Simulation summary

tetragonal Ru2GeSi (P4/mmm) by WC -> electronic density of states near the Fermi level (within about 0.2 eV) 0.169 states/eV per atom
ScInN2, (010) film, approx. thickness: 8 Å, orientation: {110} (parent cubic basis) by DFT (PBEsol) (remark: doubtful) -> E_vac − E_F 4.2 eV
monoclinic In3Ga3As5Sb (Pm), Mg_{Ga} (site 2 of 3), 1-in-6 replacement by DFT (PBE) -> a-axis lattice constant 7.437 angstrom, unit-cell parameter b 4.288 angstrom, c-axis length 10.52 angstrom, average distance from the impurity site to the 4 nearest atoms 2.613 angstrom, relative change in volume per atom 0.921 %
trigonal GaAlNP (P3m1) by DFT (PBE) -> a-axis lattice constant 3.493 angstrom, c-axis length 5.848 angstrom